Formula & Symmetry & Functional & Volume [Å³ per atom] \\
\hline
Co$_{3}$Ru & P-6m2, No. 187 & DFT-r2SCAN & 11.6 \\
LiBa2ReN4 & P21/m & DFT-r2SCAN & 17.3 \\